According to r²SCAN, a Si<sub>4</sub>C<sub>3</sub>Ge(010) slab (No. 8) (slab thickness = 4.8 Å) has a theoretical band gap of 0.00 eV.
According to GGA-PBEsol, TlGaPAs (No. 156) (remark: doubtful) has a density of states within about 0.2 eV of the Fermi level of 0.044 states/eV per atom.